compound & space group & system & theory & remark & result \\
\hline
monoclinic ZrTiAu6 & C2/m, no. 12 & - & r²SCAN+SOC & - & DOS near E_F (about ±0.4 eV) 0.588 states/eV per atom \\
trigonal Sn4S5Te3 & P3m1, no. 156 & S(i)^{0}, 36-atom supercell & HSE06+D3(BJ) & - & DOS near E_F (about ±0.4 eV) 0.168 states/eV per atom \\
tetragonal WMo2Ga & P42/mmc, no. 131 & - & LAK & - & DOS near E_F (about ±0.4 eV) 0.395 states/eV per atom \\
tetragonal Fe4PtPd2Ni3 & P4mm, no. 99 & Cr(Fe) (site 4 of 4), doped with 25% chromium & BLYP & - & DOS near E_F (about ±0.4 eV) 1.043 states/eV per atom; near-E_F spin polarization -29.51 %; M_tot per cell 10.54 Bohr magnetons; maximum local spin moment 2.890 Bohr magnetons \\
tetragonal V2Al & I4/mmm, no. 139 & Va(V)^{0}, 27-atom supercell & DFT-HSE06 & - & DOS near E_F (about ±0.4 eV) 0.480 states/eV per atom \\
orthorhombic Ca5NbN4F2 & Amm2, no. 38 & Ca(i)^{0}, 36-atom supercell & r²SCAN+SOC & - & DOS near E_F (about ±0.4 eV) 0.116 states/eV per atom \\
TaMn2Ga & P4/mmm & Ti substituting for Ta, 1 in 8 & GAM & doubtful & DOS near E_F (about ±0.4 eV) 0.803 states/eV per atom; near-E_F spin polarization 4.89 %; M_tot per cell 29.65 Bohr magnetons; maximum local spin moment 2.434 Bohr magnetons \\
monoclinic tantalum(IV) telluride & C2/m, no. 12 & La(Ta) (site 2 of 2), doped with 16.7% lanthanum & HSE06+D3(BJ) & - & DOS near E_F (about ±0.4 eV) 0.403 states/eV per atom \\
rhombohedral LaCuO3 & R-3c, no. 167 & - & MVS & - & DOS near E_F (about ±0.4 eV) 0.250 states/eV per atom \\
tetragonal Sc2HfIr9 & P4/mmm, no. 123 & Cu(Ir) (site 1 of 4), on 1 of 18 sublattice sites & r²SCAN+rVV10 & - & DOS near E_F (about ±0.4 eV) 0.813 states/eV per atom \\
cubic Ti3Cu2O & P4132, no. 213 & - & DFT (LDA) & - & DOS near E_F (about ±0.4 eV) 0.960 states/eV per atom \\
tetragonal MoRh6Sn & P4/mmm, no. 123 & Ge(Sn), on 1 of 4 sublattice sites & DFT-HSE06 & - & DOS near E_F (about ±0.4 eV) 0.427 states/eV per atom \\